DFT results

According to RPBE//rev-vdW-DF2, the reaction CH* → C* + H* on Al/Cu-terminated θ-CuAl2(101) has an activation barrier from the adsorbed reactant of 1.39 eV.